Calculated properties

Within HSE, Li on Si's site in Si2ON2 in Cmc21 (remark: the host's gap may be too narrow) is found to have a charge-state transition level (+1/+3) referenced to the VBM of 0.63 eV.
Within DD-PBE0 on HSE06 geometries, a F–C defect pair (F(C)–C(Si)) in 4H-carborundum in P63mc, no. 186 (4H polytype, charge 0, spin 1/2, on the hexagonal site of Si and the quasi-cubic site of C, about Cs symmetry, nucleus: Si with 4 C at 1.88 to 1.91 Å, 2.8 Å from the atom with the most spin, mean of 2 alike) is found to have a net spin within the atom's Voronoi cell of 0.013 electrons.
Gd:HfO2 in the antipolar Pbca phase, 12.5 cation% Gd, with compensating V_O on 3.12% of O sites (in-plane cell vectors of the polar phase's (001) plane scaled by 0% biaxial strain, own orientation of lowest energy, one special quasi-random Hf28Gd4O62 cell) was studied in LDA (remark: not checked against measurements), where its ΔE relative to the polar Pca2_1 film equals -1.7 meV per formula unit.
The band of the antisymmetric Al-O stretch of OH bonded to Al (one mode per cell) at the reacting site before the step Al-O-H* + HfCl4 → Al-O-HfCl3* + HCl (earlier: AlMe3 monomer binds at O-H and loses Me as CH4, then H2O replaces the grafted group's Me with OH, releasing CH4 (twice)) on α-cristobalite SiO2(101) slab bearing 4.9 single silanols (≡Si-OH) per square nanometer of surface (cell covering 1.6 square nanometres) was studied in rev-vdW-DF2 (remark: such values missed their lab check in r2SCAN+rVV10), where its wave number (harmonic) equals 847 cm-1.
GaMe3 adsorbed on fluorinated α-Al2O3(0001), with 5.1 terminal F and 5.1 bridging F per nm² (coverage 0.73 per nm², reacted: split into GaC2H6 (on F) and CH3 (on Al), 1 Ga-C bond opened) was studied in RPBE-D3//r²SCAN+rVV10 (remark: not checked against measurements; other products may be lower), where its reactive adsorption energy relative to the gas-phase molecule (negative = exothermic) equals -1.47 eV.
The reaction S-H* + InMe3 → S-InMe2* + CH4 (first ligand exchange) on Ge(100)-(2×1) with each dimer carrying SH on one atom and H on the other, SH always on the same side of the row (cell cross-section 1.28 nm² parallel to the surface) was studied in transition-state theory on rev-vdW-DF2//r²SCAN+rVV10 (remark: r2SCAN+rVV10 missed its lab check on barriers), where its log10(rate/s⁻¹) per free site from the gas at 1 Torr, 100 °C equals -0.5, its log10(rate/s⁻¹) per free site from the gas at 1 Torr, 200 °C equals -0.5, its log10(rate/s⁻¹) per free site from the gas at 1 Torr, 300 °C equals -0.5, its log10(rate/s⁻¹) per free site from the gas at 1 Torr, 400 °C equals -0.5, its log10 of the surface reaction rate constant in s⁻¹, starting from the adsorbed state, at 100 °C equals 5.3 and its log10 of the surface reaction rate constant in s⁻¹, starting from the adsorbed state, at 200 °C equals 6.9.
Within LDA on PBEsol geometries, Ta36Ti24N40 in the amorphous state (rapidly cooled from the liquid state) (remark: one sample is partly crystalline; a learned potential made the glass) is found to have a total DOS per atom at the Fermi energy of 0.47 states/(eV atom).
Within HSE, a Fe–Al defect pair (Fe(Ga)–Al(Ga)) in beta-gallia in C2/m, no. 12 (charge 0, spin 5/2, on the Ga site with 6 O at a mean 2.00 Å and the Ga site with 6 O at a mean 2.00 Å, about C1 symmetry, nucleus: O with 2 Ga at 1.83 to 1.95 Å and 1 Fe at 1.96 Å, 1.96 Å from the atom with the most spin) is found to have a ¹⁷O isotropic hyperfine coupling constant of -13.2 MHz, a ¹⁷O dipolar hyperfine coupling T (A∥ = a_iso + 2T) of -2.55 MHz, a ¹⁷O quadrupole coupling constant of 4.42 MHz, a nuclear quadrupole coupling asymmetry η of 0.65, a net spin within the atom's Voronoi cell of 0.135 electrons and a l = 0 projected spin population in the atom's PAW sphere of 0.008 electrons.
a short-circuited Rh(001)/PbZr0.5Ti0.5O3(001)/Rh(001) capacitor with a tetragonal P4mm film (16 cation planes thick, ending in (Zr,Ti)O2 below and PbO above, ordered alloy, fcc Rh strained to fit the film, single domain, polarized away from the top interface, at the interface that the polarization points toward) was studied in r²SCAN+rVV10 (remark: not checked against measurements; the electrode is strained by up to 6.0%; an interface reacted), where its areal number density of film Ti to electrode Rh contacts equals 12.6 per nm², its smallest interatomic separation between film-side Ti and electrode-side Rh equals 2.70 Å and its mean contact distance d(Ti_film–Rh_electrode) equals 2.88 Å.
atomic N adsorbed on Cu(100), with half a layer of Cl in fourfold hollows (c(2×2)) (surface coverage 0.99 /nm²) was studied in rev-vdW-DF2 (remark: not checked against measurements), where its binding energy to the surface (negative if bound) equals -3.32 eV and its adsorption energy referenced to half a gas-phase N2 molecule equals 1.84 eV.
Within r²SCAN with HSE06 band edges, a Pt interstitial (Pt(i)) in sellaite (magnesium difluoride) (remark: a lower state may be missing; spin-orbit coupling matters here, and is left out; less sure for a partly filled d or f shell; an unsure finite-size correction; the host's gap may be too narrow) is found to have a charge-state transition level (+2/+3) referenced to the VBM of 1.97 eV, a charge-state transition level (+2/+3) under the CBM of 7.50 eV, a charge-state transition level (+1/+2) referenced to the VBM of 3.85 eV and a charge-state transition level (+1/+2) under the CBM of 5.62 eV.
Within HSE, an Y–La defect pair (Y(Zr)–La(Hf)) in ordered Hf0.5Zr0.5O2 in Pc, no. 7 (polar orthorhombic phase, Hf and Zr in alternate (001) planes, charge -1, spin 1/2, about C1 symmetry, nucleus: O with 2 Hf at 2.13 to 2.20 Å, 1 Zr at 2.27 Å and 1 O at 2.28 Å, with the most spin) (remark: this charge is never the stable one; the defect's images may have set the spin's place) is found to have a p-projected spin magnetization within the atom's PAW sphere of 0.466 electrons.
A Zn atom (bonded to 4 O; 3.95 Å from the defect) at an O vacancy (charge +2; the missing O was bonded to 1 In and 3 Zn; nearest metals Zn at 2.2 Å, Zn at 2.2 Å, In at 2.6 Å, Zn at 2.6 Å and Zn at 3.5 Å) in amorphous In-Zn-O with In:Zn = 1:3 was studied in r²SCAN (remark: not checked against measurements; a learned potential made the glass; without the cell's charged background, about 0.2 eV higher per unit of positive charge; with the core hole its sign may differ), where its Zn 1s XPS binding energy shift (initial-state approximation) referenced to the mean of all Zn sites in the defect-free film equals 0.08 eV and its defect-induced initial-state shift in the Zn 1s binding energy of the same atom equals 0.04 eV.
the reaction Ti(N(CH3)2)2Cl2* → Ti(N(CH3)2)Cl2* + N(CH3)2* on Si-terminated C54-TiSi2(111) precovered with 8.8 Cl per nm² (1.36 nm² of surface per periodic cell) was studied in harmonic transition-state theory on r²SCAN+rVV10//rev-vdW-DF2 (remark: the same calculation in rev-vdW-DF2 missed its lab check on clean surfaces' barriers; the surface itself rearranges; counts from the reactant's rearranged layer; the top may be too high, as its layer is in a higher form than the reactant's; the search may have missed a lower arrangement of the layer; may include a further rebuilding of the surface; DFT didn't follow the whole path; may be too fast, as any rise to the separated fragments isn't counted), where its log10 of the reactive sticking coefficient at 300 °C, neglecting site blocking by the layer equals -41.4.
Within ωB97X-D3(BJ), the gas-phase ligand exchange Sc(Me-amd)Cp2 + SiH3N(CH3)2 → Sc(N(CH3)2)Cp2 + SiH3N(C(CH3)(NCH3))(CH3) (Me-amd: N,N'-dimethylacetamidinate) is found to have a Sc–N bond distance (reacting bond, first reactant) of 2.18 Å, a Mayer bond order in reactant 1 of the Sc–N bond involved in the reaction of 1.16, a Hirshfeld charge of Sc in the first reactant of 0.42 e, a r(Si-N) for the reacting bond of reactant 2 of 1.72 Å, a Mayer bond order of the reacting Si-N bond in the second reactant of 1.11 and a Hirshfeld charge at the Si center of the second reactant of 0.34 e.
Within optB86b-vdW on r²SCAN geometries, Co impurity in dinickel silicide in Pnma, no. 62 (Δμi ≤ 0 and vacancy E_f ≥ 0 as the only bounds on the rich limits, no limits from other compounds) (remark: the same calculation in r2SCAN missed its lab check) is found to have an equilibrium activation energy Q for diffusion via Ni vacancies in the Ni-rich limit, measured from its lowest-energy site of 2.44 eV and a Q (V_Ni mechanism, equilibrium, Si-rich, from the most stable site) of 1.64 eV.
Within r²SCAN, an α-In2Se3-type monolayer of Ga2S2Se (S-Ga-Se-Ga-S from the bottom) (in a form that is polar, but stacked as AbBaC, on its own relaxed lattice) (remark: not checked against measurements) is found to have a ΔE relative to the polar phase of -0.13 meV per 5-atom cell.
the polar Pca2₁ phase of Hf0.5Zr0.5O2 with 3.12 cat.% La and H on 1.56% of anion sites (stress-free, Zr16Hf15LaO63H SQS supercell, one configuration) was studied in r²SCAN+rVV10, where its average Born effective charge of La equals 4.18 e, its average Born effective charge of Hf equals 5.24 e, its average Born effective charge of Zr equals 5.31 e, its average Born effective charge of O equals -2.65 e and its average Born effective charge of H equals -0.94 e.
Within r²SCAN, an O atom (bonded to 1 In and 2 Ga; to 2 In and 2 Ga without the defect; 2.85 Å from the defect) at an O vacancy (charge +2; the missing O was bonded to 1 In, 1 Ga and 2 Zn; nearest metals Ga at 2.3 Å, Zn at 2.3 Å, Zn at 2.5 Å, In at 2.6 Å and Zn at 3.1 Å) in amorphous mixed oxide of indium, gallium and zinc in the atomic proportions 3:2:1 (remark: such values missed their lab check; a learned potential made the glass; the sign means little, as η is near 1) is found to have a ¹⁷O quadrupole coupling C_Q (eQV_zz/h) of 4.46 MHz and an asymmetry parameter of the nuclear quadrupole interaction of 0.92.
An ordered monolayer of the thiol C6H5F9S (R-SH → RS* + ½ H2, R = 1H,1H,2H,2H-perfluorohexyl) on bare Ta(110) surface (areal density 3.72 nm⁻², 2-molecule supercell) was studied in rev-vdW-DF2 (remark: this kind of calculation missed its lab check; such tilts were far too large), where its average tail tilt angle from the surface normal equals 35 deg.
An H atom (of a hydroxyl; nearest O at 0.969 and 2.04 Å; its O has Ga at 1.87 Å (which has 4 O), Ga at 2.29 Å (5 O)) at interstitial H (charge -1; as a hydroxyl; nearest metals Ga at 2.4 Å, Ga at 2.6 Å, Ga at 2.7 Å, Ga at 2.7 Å and Ga at 2.8 Å) in amorphous In-Ga-O with In:Ga = 1:5 was studied in r²SCAN (remark: such values missed their lab check, which had only other elements; a learned potential made the glass; metals trap two of the electrons, and in HSE06 such forms are almost never as stable as charge +1), where its ²H quadrupole coupling constant C_Q equals 0.285 MHz and its asymmetry parameter of the nuclear quadrupole interaction equals 0.06.
Within r²SCAN, Hf migration by the vacancy mechanism in Ni3Si in Pm-3m (starting from Hf on Ni's site and a vacancy of Ni, whose lowest pair has Hf moved to Si's site, rich limits set by the pure elements or spontaneous vacancies, ignoring other compounds) (remark: this method missed its lab check; an upper bound; diffusion in real samples may be far faster) is found to have a Q with thermal equilibrium vacancies (Ni-rich limit) of 2.30 eV and a Q with thermal equilibrium vacancies (Si-rich limit) of 1.72 eV.
an In vacancy near the interface of Al2O3 on In-terminated InP(001) (6.5 Å from interface 1 toward the InP bulk, top cation-terminated (001) InP/Al2O3 boundary, bonds to 4 P) was studied in HSE (remark: one site in one model; the defect moves or rebonds away from this site; this method missed its lab check), where its 115In isotropic hyperfine interaction at the main spin-bearing atom, charge state 0 equals 2844.8 MHz.
Within ωB97M-V/SMD//B3LYP-D4, the aqueous cleavage of the Si-Cl bond of SiH(SiH3)2-Cl (a cluster model of silicon after a halogen's etch) by HF2⁻ (3 further explicit waters, etchant at 1 mol/L, associative path) (remark: this method missed its lab check; rough, as its top isn't a saddle) is found to have a largest free energy barrier at 25 °C measured from the reactants or any preceding minimum of 27.5 kJ mol⁻¹, a base-10 logarithm of the per-bond Eyring rate in s⁻¹ at 25 °C and an etchant concentration of 1 mol L⁻¹ of 8.0 and a per-bond log_10(k_TST/L mol⁻¹ s⁻¹) at 25 °C in the dilute limit of 8.0.
A Ga atom (bonded to 4 O; 3.81 Å from the defect) at an O vacancy holding one H (charge +1; as H on metal; the missing O was bonded to 2 Ga and 1 Zn; nearest metals Ga at 1.7 Å, Zn at 1.8 Å, Ga at 3.0 Å, Zn at 3.3 Å and Ga at 3.5 Å) in amorphous Ga-Zn-O with Ga:Zn = 2:1 was studied in r²SCAN (remark: not checked against measurements; a learned potential made the glass; without the cell's charged background, about 0.2 eV higher per unit of positive charge; with the core hole its sign may differ), where its Ga 1s XPS binding energy shift (initial-state approximation) referenced to the mean of all Ga sites in the defect-free film equals -0.03 eV and its defect-induced initial-state shift in the Ga 1s binding energy of the same atom equals -0.09 eV.
Within r²SCAN+rVV10, one Ar atom in amorphous phase of LaAlO3 (at the minimum-energy site of one simulation cell, centre 2.37 Å from the closest atom of the guest-free glass, closest contact Ar···O = 2.74 Å) (remark: not checked against measurements; a learned potential made the glass) is found to have an insertion energy (from the gas phase, negative when bound) of 0.51 eV and a ZPE correction to the solution energy of 0.03 eV.
the gas-phase dissociation Hf(NMe2)3(SMe) → Hf(NMe2)2(SMe) + NMe2 was studied in PBE0-D3(BJ)//ωB97X-D3(BJ) (remark: not checked against measurements), where its energy required to break the bond at T = 0 K equals 4.05 eV.
Within GGA-PBEsol, Ag substituting for Ir at the Σ3 (111)[1-10] symmetric tilt grain boundary in IrAl with the CsCl structure (A = 0.62 nm² per solute) (remark: not checked against measurements; the fracture surfaces are metastable) is found to have a free-surface minus interface segregation energy per solute atom (Rice-Wang, negative = embrittling), with the most stable site on either fracture surface of -2.04 eV.
gaseous MoCpH(CO)3 (name: tricarbonyl(cyclopentadienyl)hydridomolybdenum) was studied in G0W0@ωB97X-D3(BJ)//ωB97X-D3(BJ) (remark: not checked against measurements), where its BE of occupied level 1 (levels counted from the highest, degeneracies grouped) equals 7.9 eV, its BE of occupied level 2 (levels counted from the highest, degeneracies grouped) equals 9.9 eV, its BE of occupied level 3 (levels counted from the highest, degeneracies grouped) equals 10.8 eV, its BE of occupied level 4 (levels counted from the highest, degeneracies grouped) equals 13.4 eV, its BE of occupied level 5 (levels counted from the highest, degeneracies grouped) equals 13.8 eV and its BE of occupied level 6 (levels counted from the highest, degeneracies grouped) equals 14.1 eV.
The V_C–B complex in ditantalum carbide in P-3m1, no. 164 (B in 6-fold Ta coordination) was studied in r²SCAN (remark: rough, from a coarse k-mesh), where its V_rel equals 2.1 Å^3.
Within BEEF-vdW on rev-vdW-DF2 geometries, an ordered monolayer of the phosphonic acid C8H19O3P (R-PO(OH)2 → RPO3* + H2, R = octyl) on bare (110)-oriented RuAl surface (areal density 3.19 nm⁻², 2-molecule supercell) (remark: this kind of calculation missed its lab check; r2SCAN+rVV10's magnetism here may be an artefact; such changes were mostly too negative; the molecules pull a cation off the surface, and may etch it) is found to have a coating-induced work function change of -1.10 eV.
Sb impurity in hafnium mononitride in Fm-3m, no. 225 (Δμi ≤ 0 and vacancy E_f ≥ 0 as the only bounds on the rich limits, no limits from other compounds) was studied in optB86b-vdW on r²SCAN geometries (remark: not checked against measurements), where its equilibrium Ea for interstitial diffusion from the ground-state site, Hf-rich equals 9.34 eV and its equilibrium Ea for interstitial diffusion from the ground-state site, N-rich equals 10.85 eV.